Calculated properties

r2SCAN ΔSCF gives a metal with a share of the trapped electrons at interstitial H (charge -1; with two electrons trapped on metals) in InGaZnO$_{4}$ (amorphous, quench rate = 270 K/ps) (remark: not checked against measurements; a learned potential made the glass; without the cell's charged background, about 0.2 eV higher per unit of positive charge; some sites include a lasting rearrangement of the glass; most sites are probably less stable than at charge +1) a Ga 2p binding energy minus its mean value in the defect-free film (averaged over 8 Ga sites) of -0.31 eV, a minimum Ga 2p core-level binding-energy shift over 8 Ga sites (relative to the Ga mean in the defect-free film) of -0.71 eV and a highest Ga 2p core-level shift among 8 Ga sites, relative to the mean Ga 2p binding energy of the defect-free film of 0.07 eV.